crystal	space group	method	remark	mixing enthalpy with respect to Pnma ZrTe and Pnma ZrS [meV per atom]
ordered ZrTe0.75S0.25	Pm	MACE-MPA-0 (machine-learned potential)	doubtful: the cell and its end members may not have kept one structure	81.82
ordered ZrTe0.5S0.5	Pmc2_1	OFR2	doubtful: the cell and its end members may not have kept one structure	132.1